First-principles data

We ran r²SCAN on an O atom (bonded to 3 Ga; 3.00 Å from the defect) at an O vacancy with one H 2.4 Å away (charge -1; as H on metal; the missing O was bonded to 2 Ga and 1 Zn; the metals nearest to the vacant site are Ga at 1.5 Å, Zn at 1.7 Å, Ga at 2.1 Å, Ga at 2.6 Å and Ga at 2.9 Å) in amorphous Ga-Zn mixed oxide with a molar Ga-to-Zn ratio of 5:1 (remark: such values missed their lab check; a learned potential made the glass; metals trap two of the electrons; the sign means little, as η is near 1) and found that its oxygen-17 quadrupolar coupling C_Q is 4.74 MHz and its EFG asymmetry parameter η is 0.99.